Compound; Symmetry; System; Theory; Remark; Result
tin impurity at the CSL Σ9 (114)[1-10] symmetric tilt boundary in fcc rhodium; -; solute on the Rh site 1.1 Å away from the interface plane, boundary area of 1.23 nm² per solute atom; r²SCAN; this method missed its lab check; E_seg relative to a substitutional site in bulk Rh (negative if bound) -0.29 eV
bare Nb(110) surface; -; ordered monolayer of the thiol C4H10S (R-SH → RS* + ½ H2, R = butyl), 4.34 molecules/nm², 1 per cell; optB88-vdW on rev-vdW-DF2 geometries; not checked against measurements; grafting energy per molecule from the vapour onto the ungrafted surface (favourable when negative) -3.07 eV
tetragonal Al2SbAs; #115; N_Sb, ordered structure, atoms exchanged with the bulk elements; HSE; not checked against measurements; "midgap formation energy 0.00 eV; favoured charge state with the Fermi energy at the middle of the band gap 0.00 e; formation energy (charge 0, Fermi level at VBM) 0.00 eV"
CH3CH2I on the methylcyclopentadienyl-modified Ir(111) slab (initial MeCp surface density 1.9 per nm²); -; surface cell area 1.61 nm²; r2SCAN+rVV10//rev-vdW-DF2; "the same calculation in rev-vdW-DF2 missed its lab check on clean surfaces; the clean surface's cell may differ in width"; ΔΔE_ads vs. clean surface (positive = weaker binding) 0.27 eV